First-principles data

- gaseous Fe(dmbd)(CO)2, name: dicarbonyl(2,3-dimethylbutadiene)iron: G0W0@ωB97X-D3(BJ)//ωB97X-D3(BJ) (remark: not checked against measurements; a ground state's spin is unsure) BE of occupied level 1 (levels counted from the highest, degeneracies grouped) 7.3 eV, BE of occupied level 2 (levels counted from the highest, degeneracies grouped) 7.4 eV, BE of occupied level 3 (levels counted from the highest, degeneracies grouped) 7.6 eV, BE of occupied level 4 (levels counted from the highest, degeneracies grouped) 8.1 eV, BE of occupied level 5 (levels counted from the highest, degeneracies grouped) 8.6 eV, BE of occupied level 6 (levels counted from the highest, degeneracies grouped) 8.8 eV